{"formula": "cubic diamond (C)", "case": "-1.5% [110] uniaxial strain, lateral dimensions fixed", "xc": "PBEsol", "energy relative to the unstrained cell [meV/atom]": 5.806, "uniaxial stress, positive in tension [GPa]": -18.65}
{"formula": "Br6 Ge1 Rb1 Sb1", "sg": "P312, #149", "case": "-1% uniaxial strain parallel to [0001]", "xc": "r²SCAN", "energy relative to the unstrained cell [meV/atom]": 0.067, "uniaxial stress, positive in tension [GPa]": -0.056}
{"formula": "chalcopyrite CuGaTe2", "case": "+1.5% uniaxial strain parallel to [110]", "xc": "r2SCAN+SOC", "energy relative to the unstrained cell [meV/atom]": 1.399, "uniaxial stress, positive in tension [GPa]": 1.084}
{"formula": "ordered CdS0.25Se0.75", "sg": "Pm, #6", "case": "-1.6% biaxial strain parallel to (001)", "xc": "LDA", "energy relative to the unstrained cell [meV/atom]": 3.512, "mean in-plane stress, positive in tension [GPa]": -1.218}
{"formula": "Na1 P1 Rb2", "sg": "P63/mmc, #194", "case": "-1.5% biaxial strain parallel to (0001)", "xc": "LDA", "energy relative to the unstrained cell [meV/atom]": 1.839, "mean in-plane stress, positive in tension [GPa]": -0.647}
{"formula": "GaAl5P5As", "sg": "Cm", "case": "+2% biaxial strain in the (001) plane, other dimensions held", "xc": "r²SCAN", "energy relative to the unstrained cell [meV/atom]": 10.76, "mean in-plane stress, positive in tension [GPa]": 3.960}
{"formula": "Be1 Ge2 Mg1 P4", "sg": "I-4, #82", "case": "-2.4% biaxial strain parallel to (001)", "xc": "rSCAN", "energy relative to the unstrained cell [meV/atom]": 9.694, "mean in-plane stress, positive in tension [GPa]": -3.357}
{"formula": "alpha-Bi2Te3", "case": "-3.6% uniaxial strain parallel to [1-100]", "xc": "r2SCAN+D4", "energy relative to the unstrained cell [meV/atom]": 7.438, "uniaxial stress, positive in tension [GPa]": -1.815}
{"formula": "ordered In0.5Ga0.5S", "sg": "P21/m, #11", "case": "+2.4% biaxial strain parallel to (010)", "xc": "PBEsol", "energy relative to the unstrained cell [meV/atom]": 3.806, "mean in-plane stress, positive in tension [GPa]": 0.891}
{"formula": "zinc-blende GaN", "sg": "F-43m", "case": "-3% biaxial strain in the (110) plane", "xc": "GFN1-xTB (tight binding)", "energy relative to the unstrained cell [meV/atom]": 15.28, "mean in-plane stress, positive in tension [GPa]": -6.535}
{"formula": "Cs1 F6 Li1 Zn1", "sg": "P312, #149", "case": "[11-20]–[1-100] shear strain: +3%", "xc": "PET-OMat-S (machine-learned potential)", "energy relative to the unstrained cell [meV/atom]": 0.503, "shear stress [GPa]": 0.297}
{"formula": "ordered Sn0.25Si0.25Ge0.5", "sg": "Pmm2, #25", "case": "-0.8% uniaxial strain parallel to [100]", "xc": "SCAN+rVV10", "energy relative to the unstrained cell [meV/atom]": 0.590, "uniaxial stress, positive in tension [GPa]": -0.902}